First-principles data

Crystal & Space group & Case & Functional & Remark & Surface energy [J/m²] \\
\hline
TlHBr2 (100) surface & #140 & 14.7-Å-thick slab & SevenNet-0 (machine-learned potential) & doubtful: the reference from which the result counts may be unsound & 0.0 \\
Y2ZnIn (110) surface & #225 & 12.8-Å-thick slab & GGA-PBEsol & - & 1.1 \\
Sc4TiSb5 (001) surface & #139 & 14.4-Å-thick slab & WC & doubtful: it includes the strain energy of another functional's geometry & 0.7 \\
MnCu2Zn6 (010) surface & #12 & 7.6-Å-thick slab & HSE12 & not the ground state; doubtful: it includes the strain energy of another functional's geometry & 1.1 \\
LaSeO3F & P21/m & (001) surface, 6.7 Å film & GGA-PBEsol & - & 0.4 \\
ZrSbSe (100) surface & #71 & 9.4-Å-thick slab & r²SCAN & - & 1.1 \\
In2AlNP2 (010) surface & #44 & 9.8-Å-thick slab & SevenNet-0 (machine-learned potential) & - & 0.6 \\
Li2SrSnSe4 (100) surface & #121 & 7.0-Å-thick slab & PET-MAD-S 1.6+D3(BJ) (machine-learned potential) & - & 0.4 \\